Computed values

1. Co3Pt (space group No. 59): r2SCAN elastic constant (C44) 70.6 GPa, elastic constant (C55) 88.8 GPa, elastic constant (C66) 98.6 GPa
2. Ni2GaO2(BO3) ludwigite: r2SCAN+U shear modulus 86.9 GPa, Young's modulus 227 GPa, Poisson ratio 0.31, density 5.53 g/cm³, hydrostatic bulk modulus 196 GPa, universal anisotropy index 0.78